At the GGA-PBEsol level, the neutral Si_{Zr} defect (8-fold site) in Hf1 O8 Si1 Zr2 (I-4) (pure-element reservoirs, 24-atom supercell) (remark: doubtful) shows an energy of formation of 6.25 eV.
At the HSE level, Pb3 S2 Se1 (Immm) shows a calculated largest E_g near the Fermi energy of 0.673 eV and a calculated HOMO-LUMO gap of 0.673 eV.
According to rev-vdW-DF2, a nanosheet of bismuth vanadium carbide (BiVC2) (P3m1) (1L nanosheet) (remark: doubtful) has a workfunction of 4.59 eV.
Experimentally, bulk Si3N4 (amorphous) has a band gap of 5.0 eV (stoichiometric). At the HSE06@PBE level, the (0001) surface plane of β-silicon nitride (P6_3/m) (film thickness 4.4 Å) shows a calculated VBM–CBM gap of 2.61 eV.